Simulation summary

r2SCAN predicts that monoclinic ZnGaGeN$_{3}$ [P2$_{1}$, No. 4] has a formation energy per atom of -0.43 eV atom⁻¹. PBEsol gives orthorhombic RbNiO$_{2}$ [Cmcm, No. 63] a modulus of rigidity of 16 GPa and an elastic modulus (E) of 41 GPa. G0W0 with spin-orbit coupling predicts that Na4CdP2 [R-3m] has a computed energy gap of 1.94 eV. r2SCAN+U gives TiTaVO6 [P42nm] (temperature: 300) a Γ$_{4ph}$/Γ$_{total}$ of heat-carrying phonons at room temperature (r2SCAN+U, BTE) of 13.7 % and a thermal-conductivity-weighted median phonon mean free path Λ$_{50}$ at room temperature (Boltzmann transport, r2SCAN with Hubbard U) of 21.8 nm. Boltzmann equation in r2SCAN predicts that orthorhombic Pb$_{4}$Sn$_{2}$TaAsO$_{13}$ [Pmn2$_{1}$, No. 31] has a wave-like tunneling fraction of the lattice thermal conductivity at room temperature calculated with r2SCAN of 58 %, a highest-to-lowest directional ratio of lattice thermal conductivity κ$_{l}$ at room temperature obtained by solving the BTE with r2SCAN force constants of 1.19, a κ$_{lat}$ along the lowest-conductivity axis (T = 300 K, BTE, r²SCAN) of 1.02 W/m·K, a r2SCAN average phonon linewidth-to-frequency ratio at room temperature of 6.0 % and an average lattice thermal conductivity at room temperature from the Boltzmann transport equation with r2SCAN of 1.08 W/m·K. r2SCAN+U predicts that trigonal Ni$_{3}$GeO$_{5}$ [P$\bar{3}$1m, No. 162] has a formation energy per atom of -1.31 eV atom⁻¹. HSE06+D3 predicts that orthorhombic nitrosyl fluoride [P2$_{1}$2$_{1}$2$_{1}$, No. 19] has a computed energy gap of 5.32 eV. r2SCAN predicts that tetragonal Mo$_{2}$Si [I4/mcm, No. 140] (spin-orbit: if heavy) has a logarithmic moment ω$_{log}$ of the Eliashberg spectral function at the r2SCAN level, after any spin-orbit correction of 20.3 meV, a clean-limit London penetration depth (r2SCAN, with any spin-orbit correction) of 53 nm, a ξ$_{clean}$ (r²SCAN, incl. spin-orbit coupling correction, if any) of 71 nm, a relative spread of the superconducting gap over the Fermi surface (r2SCAN, with any SOC correction) of 37 % and a λ × mean-squared phonon energy from r2SCAN (SOC correction included, if any) of 368 meV². r2SCAN+rVV10 gives TaF3 [C2/m] a volume per atom of 13.0 A^3/atom. r2SCAN gives zinc blende magnesium sulfide a ρ of 2.07 g cm⁻³, an energy relative to competing phases of 29 meV per atom and a cohesive energy of the solid of 3.97 eV atom⁻¹. When MgS (Fm-3m) is measured, the density is 2.68 g/cm³ (pycnometry) and the cohesive energy is 4 eV per atom (from formation heats). r2SCAN predicts that monoclinic Pt$_{5}$SbSe$_{3}$ [Pc, No. 7] has a ρ of 12.66 g cm⁻³, an energy relative to competing phases of 38 meV per atom, a cohesive energy of the solid of 4.63 eV atom⁻¹ and a D(E$_{F}$) of 0.41 per eV per atom. r2SCAN gives rhombohedral Hf$_{6}$WO$_{6}$N$_{6}$ [R$\bar{3}$, No. 148] a modulus of rigidity of 105 GPa and an elastic modulus (E) of 275 GPa. r2SCAN+rVV10 predicts that CuCdAlTe3 [Cm] has a magnetization M of 0.00 μB per atom. r2SCAN gives Ca2Zn17 [R-3m] a magnetization M of 0.00 μB per atom. r2SCAN gives a (1 1 0)-oriented cubic TiV$_{2}$W surface [Fm$\bar{3}$m, No. 225] an E$_{vac}$ − E$_{F}$ of 4.24 eV. PBEsol gives a (1 1 1)-oriented fluorite-type copper dialuminide surface a γ$_{surf}$ of 1.42 J/m2.